Simulation summary

[DFT-r2SCAN] CuCsSe2(001) slab (Pmmm): surface energy σ = 0.21 J/m²
[DFT-r2SCAN] Ga3Co4Ti(001) slab (I4/mmm): surface energy σ = 2.31 J/m²
[DFT-r2SCAN] Sc3N2(01-15) slab (R-3m): surface energy σ = 1.32 J/m²
[DFT-r2SCAN] Sc2MnO4(111) slab (Fd-3m): surface energy σ = 1.62 J/m²
[DFT-r2SCAN] Sn2Y(170) slab (Cmmm) (remark: perhaps lowered by a distortion): surface energy σ = 0.52 J/m²
[DFT-r2SCAN] MgAg3In3 (R3m), (0001) surface: surface energy σ = 0.50 J/m²
[DFT-r2SCAN] Cs4Rb2O (P21/m), (001) surface: surface energy σ = 0.05 J/m²
[DFT-r2SCAN] IrGeAs(100) slab (Pmn2_1): surface energy σ = 1.46 J/m²
[DFT-r2SCAN] B4C(31-1) slab (Cm) (remark: may be polar): surface energy σ = 3.23 J/m²
[DFT-r2SCAN] CuAl2AsSe2 (I-4m2), (001) surface (remark: may be polar): surface energy σ = 1.25 J/m²
[DFT-r2SCAN] Zn2Cu10Ca(010) slab (Fmmm): surface energy σ = 1.32 J/m²
[r²SCAN+rVV10] BiHg3Cs(100) slab (I4mm): surface energy σ = 0.35 J/m²
[DFT-r2SCAN] Al2BP3O12(10-12) slab (P6_3/m): surface energy σ = 1.07 J/m²
[DFT-r2SCAN] Sn4TcSc(110) slab (I4/mcm): surface energy σ = 1.02 J/m²
[DFT-PBEsol] pseudobrookite-type Ti2CoO5(100) slab: surface energy σ = 0.86 J/m²
[r²SCAN+D4] rhombohedral GeSe(01-12) slab: surface energy σ = 0.32 J/m²
[DFT-r2SCAN] Sr3Ta2O8 (R-3m), (11-23) surface: surface energy σ = 0.66 J/m²
[DFT-r2SCAN] Ca2Si2AsP3(30-1) slab (C2): surface energy σ = 0.73 J/m²
[DFT-r2SCAN] Ir6Sr5O18(310) slab (Im-3): surface energy σ = 0.77 J/m²
[DFT-r2SCAN] PdNi7Ge8(100) slab (P-1), spin-restricted: surface energy σ = 1.39 J/m²
[DFT-r2SCAN] Cu2CdSiSe2S2 (Pmn21), (010) surface: surface energy σ = 0.24 J/m²
[DFT-r2SCAN] Nb8Ru (I4/mmm), (301) surface: surface energy σ = 2.39 J/m²
[r²SCAN+rVV10] HgCuAgSiS4(101) slab (I-4): surface energy σ = 0.54 J/m²
[DFT-r2SCAN] ScHf5Si4 (Amm2), (021) surface: surface energy σ = 2.16 J/m²